Calculated properties

BBr₂KMgO₃Zn (R3) by SevenNet-0 (machine-learned potential) => ΔH_mix relative to KZn₂BO₃Br₂ (R32) and KMg₂BO₃Br₂ (R32) 0.923 meV per atom